DFT-r2SCAN gives Rh2FeSi (Cmcm) an absorption of a small sphere in water (400 to 700 nm) of 13 μm²/μm³ and an absorption of a small sphere in water (700 to 1350 nm) of 4.9 μm²/μm³. DFT-r2SCAN gives Cr3FeAs4 (P2/m) a states at the Fermi level per eV per atom of its element (Cr 3d) of 0.28, a states at the Fermi level per eV per atom of its element (Fe 3d) of 0.46, a states at the Fermi level per eV per atom of its element (As 4s) of 0.015 and a states at the Fermi level per eV per atom of its element (As 4p) of 0.20. r2SCAN+rVV10 predicts that C6H14N8O4 (P2_1/c) has a mean Bader basin volume (C) of 6.3 Å³, a mean Bader basin volume (H) of 2.9 Å³, a mean Bader basin volume (O) of 17.8 Å³ and a mean Bader basin volume (N) of 14.9 Å³. DFT-r2SCAN predicts that Sr2Mg6IrPt (Fm-3m) has an interband ε2 (0.5 eV) of 21, an interband ε2 (0.75 eV) of 28, an interband ε2 (1 eV) of 8.8, an interband ε2 (1.25 eV) of 6.8, an interband ε2 (1.5 eV) of 7.4 and an interband ε2 (2 eV) of 16.